DFT results

| Compound | System | Method | Remark | Result |
|---|---|---|---|---|
| an isolated pair of neutral Li and Xe atoms | lowest electronic state found, spin-unrestricted | scalar-relativistic r²SCAN | - | twice the total spin projection (2S_z) at 0.1 Å 3; twice the total spin projection (2S_z) at 0.125 Å 1; twice the total spin projection (2S_z) at 0.15 Å 1; twice the total spin projection (2S_z) at 0.2 Å 1; twice the total spin projection (2S_z) at 0.25 Å 1; twice the total spin projection (2S_z) at 0.3 Å 1 |
| single gas-phase pair of neutral La and Lu atoms | lowest state identified, spin-unrestricted SCF | scalar-relativistic CCSD(T) | unlike r2SCAN's | twice the total spin projection (2S_z) at 0.6 Å 2; twice the total spin projection (2S_z) at 0.7 Å 2; twice the total spin projection (2S_z) at 2.4 Å 0.00; twice the total spin projection (2S_z) at 2.6 Å 0.00 |
| single gas-phase pair of neutral C and Tc atoms | lowest state identified, spin-unrestricted SCF | scalar-relativistic LDA | unlike r2SCAN's | twice the total spin projection (2S_z) at 1.3 Å 1 |
| single gas-phase pair of neutral B and Ag atoms | lowest state identified, spin-unrestricted SCF | scalar-relativistic r²SCAN | - | twice the total spin projection (2S_z) at 0.9 Å 0.00; twice the total spin projection (2S_z) at 1 Å 0.00; twice the total spin projection (2S_z) at 1.1 Å 0.00; twice the total spin projection (2S_z) at 1.2 Å 0.00; twice the total spin projection (2S_z) at 1.3 Å 0.00; twice the total spin projection (2S_z) at 1.4 Å 0.00 |
| single gas-phase pair of neutral Sc and In atoms | lowest state identified, spin-unrestricted SCF | scalar-relativistic Hartree-Fock | unlike r2SCAN's | twice the total spin projection (2S_z) at 1.6 Å 4; twice the total spin projection (2S_z) at 1.8 Å 4; twice the total spin projection (2S_z) at 2 Å 4; twice the total spin projection (2S_z) at 2.4 Å 4 |
| single gas-phase pair of neutral Ti and I atoms | lowest state identified, spin-unrestricted SCF | scalar-relativistic MP2 | less sure, as one determinant describes the pair poorly; unlike r2SCAN's | twice the total spin projection (2S_z) at 1.8 Å 3 |
| single gas-phase pair of neutral Ga and Ta atoms | lowest state identified, spin-unrestricted SCF | scalar-relativistic PBE0 | unlike r2SCAN's | twice the total spin projection (2S_z) at 0.35 Å 0.00; twice the total spin projection (2S_z) at 1.8 Å 0.00; twice the total spin projection (2S_z) at 2 Å 6 |
| an isolated pair of neutral Kr and Rh atoms | lowest electronic state found, spin-unrestricted | scalar-relativistic r²SCAN | - | twice the total spin projection (2S_z) at 0.8 Å 1; twice the total spin projection (2S_z) at 0.9 Å 1; twice the total spin projection (2S_z) at 1 Å 1; twice the total spin projection (2S_z) at 1.1 Å 1; twice the total spin projection (2S_z) at 1.2 Å 1; twice the total spin projection (2S_z) at 1.3 Å 1 |
| an isolated pair of neutral Ca atoms | lowest electronic state found, spin-unrestricted | scalar-relativistic Hartree-Fock | unlike r2SCAN's | twice the total spin projection (2S_z) at 0.3 Å 2; twice the total spin projection (2S_z) at 1 Å 6; twice the total spin projection (2S_z) at 1.5 Å 0.00; twice the total spin projection (2S_z) at 1.6 Å 0.00; twice the total spin projection (2S_z) at 2.4 Å 0.00; twice the total spin projection (2S_z) at 2.6 Å 0.00 |
| single gas-phase pair of neutral B and Lu atoms | lowest state identified, spin-unrestricted SCF | scalar-relativistic r²SCAN | - | twice the total spin projection (2S_z) at 0.45 Å 0.00; twice the total spin projection (2S_z) at 0.5 Å 0.00; twice the total spin projection (2S_z) at 0.6 Å 0.00; twice the total spin projection (2S_z) at 0.7 Å 0.00; twice the total spin projection (2S_z) at 0.8 Å 0.00; twice the total spin projection (2S_z) at 0.9 Å 0.00 |
| single gas-phase pair of neutral S and W atoms | lowest state identified, spin-unrestricted SCF | scalar-relativistic LDA | unlike r2SCAN's | twice the total spin projection (2S_z) at 0.7 Å 0.00; twice the total spin projection (2S_z) at 1.3 Å 2; twice the total spin projection (2S_z) at 1.4 Å 2; twice the total spin projection (2S_z) at 1.5 Å 2; twice the total spin projection (2S_z) at 1.6 Å 2; twice the total spin projection (2S_z) at 1.8 Å 2 |
| single gas-phase pair of neutral S and Cr atoms | lowest state identified, spin-unrestricted SCF | scalar-relativistic ωB97M-V | unlike r2SCAN's | twice the total spin projection (2S_z) at 1.5 Å 2; twice the total spin projection (2S_z) at 1.6 Å 2 |